DFT results

Formula	Space group	System	Theory	Result
Mg2Cd5STe6	R3m	+1.2% equibiaxial strain in (0001)	PET-MAD-S 1.6 (machine-learned potential)	minimum optical phonon frequency ω_min at the Γ point (imaginary modes negative) 16.63 cm^-1
PtTe5	P-1	-	PBEsol	mean atomic volume 28.2 A^3/atom
MgCd4Hg3Se8	P3m1	-	N12	mean atomic volume 28.6 A^3/atom
Hf3TaN	Pm-3m	-	HISS+SOC	calculated energy band gap 0.00 eV